DFT results

PdPt2In2 in C2/c was studied in DFT (r2SCAN), where its unsigned quadrupole coupling constant (QCC) of In equals 90.2 MHz and its position of the highest-frequency peak in the indium NQR spectrum equals 14.0 MHz.

Within DFT (r2SCAN), PaSc3Tc3 in R3m is found to have an unsigned quadrupole coupling constant (QCC) of Tc of 46.4 MHz and a position of the highest-frequency peak in the technetium NQR spectrum of 7.72 MHz.

Within DFT (r2SCAN), NbVCr in Imma is found to have an unsigned quadrupole coupling constant (QCC) of V of 0.583 MHz, a position of the highest-frequency peak in the vanadium NQR spectrum of 0.112 MHz, an EFG V<sub>zz</sub> (Cr) of -0.45 ×10²¹ V/m², an asymmetry parameter of the electric field gradient at Cr of 0.99, an unsigned quadrupole coupling constant (QCC) of Cr of 1.63 MHz and a position of the highest-frequency peak in the chromium NQR spectrum of 0.937 MHz.

Within DFT (r2SCAN), TiCuSiAs in No. 129 is found to have an unsigned quadrupole coupling constant (QCC) of Cu of 13.0 MHz, a position of the highest-frequency peak in the copper NQR spectrum of 6.52 MHz, an EFG V<sub>zz</sub> (Si) of -3.70 ×10²¹ V/m², an asymmetry parameter of the electric field gradient at Si of 0.00, an EFG V<sub>zz</sub> (As) of 11.8 ×10²¹ V/m² and an asymmetry parameter of the electric field gradient at As of 0.00.

Rb<sub>2</sub>CaPbBi<sub>2</sub> in No. 72 was studied in r2SCAN+rVV10, where its unsigned quadrupole coupling constant (QCC) of Bi equals 454 MHz and its position of the highest-frequency peak in the bismuth NQR spectrum equals 70.7 MHz.

Within DFT (r2SCAN), La<sub>2</sub>Ni<sub>3</sub>Zn<sub>2</sub> in No. 12 is found to have an unsigned quadrupole coupling constant (QCC) of Zn of 30.5 MHz and a position of the highest-frequency peak in the zinc NQR spectrum of 8.54 MHz.

Ba<sub>2</sub>InAsS<sub>5</sub> in No. 36 was studied in r2SCAN+rVV10, where its unsigned quadrupole coupling constant (QCC) of In equals 105 MHz and its position of the highest-frequency peak in the indium NQR spectrum equals 17.3 MHz.

Ag<sub>6</sub>InAl<sub>2</sub> in No. 15 was studied in DFT (r2SCAN), where its unsigned quadrupole coupling constant (QCC) of Al equals 1.69 MHz and its position of the highest-frequency peak in the aluminum NQR spectrum equals 0.476 MHz.

ScPd<sub>6</sub>Sb<sub>2</sub> in No. 12 was studied in DFT (r2SCAN), where its unsigned quadrupole coupling constant (QCC) of Sb equals 75.6 MHz and its position of the highest-frequency peak in the antimony NQR spectrum equals 20.0 MHz.

K<sub>3</sub>Na<sub>3</sub>VCl<sub>8</sub> in No. 166 was studied in r2SCAN+U+rVV10, where its unsigned quadrupole coupling constant (QCC) of Na equals 1.01 MHz, its position of the highest-frequency peak in the sodium NQR spectrum equals 0.514 MHz, its EFG V<sub>zz</sub> (V) equals 0.196 ×10²¹ V/m², its asymmetry parameter of the electric field gradient at V equals 0.00, its unsigned quadrupole coupling constant (QCC) of V equals 0.246 MHz and its position of the highest-frequency peak in the vanadium NQR spectrum equals 0.053 MHz.

Within r2SCAN+rVV10, BaAu4SnSb2 in P4/mmm is found to have an unsigned quadrupole coupling constant (QCC) of Sb of 255 MHz and a position of the highest-frequency peak in the antimony NQR spectrum of 76.6 MHz.

Within DFT (r2SCAN), Sr<sub>2</sub>Pd<sub>5</sub>Cu<sub>2</sub>Sb in No. 127 is found to have an unsigned quadrupole coupling constant (QCC) of Cu of 32.5 MHz, a position of the highest-frequency peak in the copper NQR spectrum of 16.9 MHz, an EFG V<sub>zz</sub> (Sb) of 14.5 ×10²¹ V/m², an asymmetry parameter of the electric field gradient at Sb of 0.00, an unsigned quadrupole coupling constant (QCC) of Sb of 191 MHz and a position of the highest-frequency peak in the antimony NQR spectrum of 57.2 MHz.

Ba<sub>2</sub>SrNpO<sub>6</sub> in No. 14 was studied in r2SCAN+U, where its unsigned quadrupole coupling constant (QCC) of Sr equals 11.7 MHz and its position of the highest-frequency peak in the strontium NQR spectrum equals 1.93 MHz.

Within r2SCAN+rVV10, La<sub>3</sub>CoBi in No. 62 is found to have an unsigned quadrupole coupling constant (QCC) of Bi of 77.8 MHz and a position of the highest-frequency peak in the bismuth NQR spectrum of 12.8 MHz.

C4H20FO4P in I41/a was studied in r2SCAN+rVV10, where its unsigned quadrupole coupling constant (QCC) of O equals 7.76 MHz, its position of the highest-frequency peak in the oxygen NQR spectrum equals 2.11 MHz, its EFG V<sub>zz</sub> (F) equals -4.20 ×10²¹ V/m² and its asymmetry parameter of the electric field gradient at F equals 0.00.

Mg<sub>3</sub>Pd<sub>2</sub>PtZn<sub>3</sub> in No. 189 was studied in DFT (r2SCAN), where its unsigned quadrupole coupling constant (QCC) of Pd equals 80.5 MHz, its position of the highest-frequency peak in the palladium NQR spectrum equals 24.2 MHz, its EFG V<sub>zz</sub> (Zn) equals -2.28 ×10²¹ V/m², its asymmetry parameter of the electric field gradient at Zn equals 0.96, its unsigned quadrupole coupling constant (QCC) of Zn equals 6.72 MHz and its position of the highest-frequency peak in the zinc NQR spectrum equals 1.79 MHz.

Within r2SCAN+U, NaInNpBr6 in P-31c is found to have an unsigned quadrupole coupling constant (QCC) of In of 2.87 MHz, a position of the highest-frequency peak in the indium NQR spectrum of 0.478 MHz, an EFG V<sub>zz</sub> (Br) of 12.2 ×10²¹ V/m², an asymmetry parameter of the electric field gradient at Br of 0.63, an unsigned quadrupole coupling constant (QCC) of Br of 91.1 MHz and a position of the highest-frequency peak in the bromine NQR spectrum of 48.5 MHz.

Within DFT (r2SCAN), SrCu<sub>2</sub>Al in No. 160 is found to have an unsigned quadrupole coupling constant (QCC) of Al of 8.71 MHz and a position of the highest-frequency peak in the aluminum NQR spectrum of 2.61 MHz.

CsICl2 in R-3m was studied in r2SCAN+rVV10, where its unsigned quadrupole coupling constant (QCC) of I equals 2928 MHz, its position of the highest-frequency peak in the iodine NQR spectrum equals 878 MHz, its EFG V<sub>zz</sub> (Cl) equals 21.8 ×10²¹ V/m², its asymmetry parameter of the electric field gradient at Cl equals 0.00, its unsigned quadrupole coupling constant (QCC) of Cl equals 43.1 MHz and its position of the highest-frequency peak in the chlorine NQR spectrum equals 21.5 MHz.

Within DFT (r2SCAN), La<sub>2</sub>MgAg<sub>3</sub>In<sub>4</sub> in No. 115 is found to have an unsigned quadrupole coupling constant (QCC) of Mg of 3.36 MHz and a position of the highest-frequency peak in the magnesium NQR spectrum of 1.01 MHz.

Within DFT (r2SCAN), TiCoCu in No. 63 is found to have an unsigned quadrupole coupling constant (QCC) of Co of 39.4 MHz, a position of the highest-frequency peak in the cobalt NQR spectrum of 7.78 MHz, an EFG V<sub>zz</sub> (Cu) of 4.09 ×10²¹ V/m², an asymmetry parameter of the electric field gradient at Cu of 0.05, an unsigned quadrupole coupling constant (QCC) of Cu of 21.8 MHz and a position of the highest-frequency peak in the copper NQR spectrum of 10.9 MHz.

Within r2SCAN+rVV10, SrTcO<sub>4</sub>I in No. 12 is found to have an unsigned quadrupole coupling constant (QCC) of Tc of 4.13 MHz, a position of the highest-frequency peak in the technetium NQR spectrum of 0.655 MHz, an EFG V<sub>zz</sub> (I) of 5.32 ×10²¹ V/m², an asymmetry parameter of the electric field gradient at I of 0.81, an unsigned quadrupole coupling constant (QCC) of I of 88.4 MHz and a position of the highest-frequency peak in the iodine NQR spectrum of 24.1 MHz.

NiCoAsO<sub>6</sub> in No. 163 was studied in r2SCAN+U, where its unsigned quadrupole coupling constant (QCC) of Co equals 108 MHz, its position of the highest-frequency peak in the cobalt NQR spectrum equals 23.2 MHz, its EFG V<sub>zz</sub> (As) equals 2.66 ×10²¹ V/m², its asymmetry parameter of the electric field gradient at As equals 0.00, its unsigned quadrupole coupling constant (QCC) of As equals 20.0 MHz and its position of the highest-frequency peak in the arsenic NQR spectrum equals 9.99 MHz.

Sc<sub>2</sub>ZrNi<sub>3</sub> in No. 65 was studied in DFT (r2SCAN), where its unsigned quadrupole coupling constant (QCC) of Zr equals 4.67 MHz and its position of the highest-frequency peak in the zirconium NQR spectrum equals 1.37 MHz.

HfNi2Pt in P4/mmm was studied in DFT (r2SCAN), where its unsigned quadrupole coupling constant (QCC) of Ni equals 10.8 MHz and its position of the highest-frequency peak in the nickel NQR spectrum equals 6.18 MHz.

Within DFT (r2SCAN), Mg<sub>2</sub>ZnSn<sub>2</sub> in No. 72 is found to have an unsigned quadrupole coupling constant (QCC) of Zn of 2.84 MHz, a position of the highest-frequency peak in the zinc NQR spectrum of 0.824 MHz, an EFG V<sub>zz</sub> (Sn) of -5.43 ×10²¹ V/m² and an asymmetry parameter of the electric field gradient at Sn of 0.09.

Within r2SCAN+rVV10, Eu(NH<sub>3</sub>)<sub>2</sub>Cl<sub>2</sub> in No. 12 is found to have an unsigned quadrupole coupling constant (QCC) of N of 3.51 MHz, a position of the highest-frequency peak in the nitrogen NQR spectrum of 2.67 MHz, an EFG V<sub>zz</sub> (Cl) of -1.78 ×10²¹ V/m², an asymmetry parameter of the electric field gradient at Cl of 0.27, an unsigned quadrupole coupling constant (QCC) of Cl of 3.51 MHz and a position of the highest-frequency peak in the chlorine NQR spectrum of 1.78 MHz.

NbVRh in No. 74 was studied in DFT (r2SCAN), where its unsigned quadrupole coupling constant (QCC) of V equals 1.60 MHz, its position of the highest-frequency peak in the vanadium NQR spectrum equals 0.313 MHz, its EFG V<sub>zz</sub> (Rh) equals 4.84 ×10²¹ V/m² and its asymmetry parameter of the electric field gradient at Rh equals 0.24.

Within DFT (r2SCAN), Ti3FePd2Al3 in P-62m is found to have an unsigned quadrupole coupling constant (QCC) of Al of 2.39 MHz and a position of the highest-frequency peak in the aluminum NQR spectrum of 0.718 MHz.

Y<sub>4</sub>In<sub>2</sub>O in No. 139 was studied in DFT (r2SCAN), where its unsigned quadrupole coupling constant (QCC) of O equals 2.52 MHz and its position of the highest-frequency peak in the oxygen NQR spectrum equals 0.756 MHz.

Within DFT (r2SCAN), ScNbC in No. 59 is found to have an unsigned quadrupole coupling constant (QCC) of Nb of 87.9 MHz, a position of the highest-frequency peak in the niobium NQR spectrum of 14.6 MHz, an EFG V<sub>zz</sub> (C) of -0.50 ×10²¹ V/m² and an asymmetry parameter of the electric field gradient at C of 0.52.

Within DFT (r2SCAN), NaCoZrSe3 in P21/m is found to have an unsigned quadrupole coupling constant (QCC) of Co of 24.6 MHz, a position of the highest-frequency peak in the cobalt NQR spectrum of 5.26 MHz, an EFG V<sub>zz</sub> (Zr) of -1.44 ×10²¹ V/m², an asymmetry parameter of the electric field gradient at Zr of 0.92, an unsigned quadrupole coupling constant (QCC) of Zr of 6.11 MHz and a position of the highest-frequency peak in the zirconium NQR spectrum of 1.64 MHz.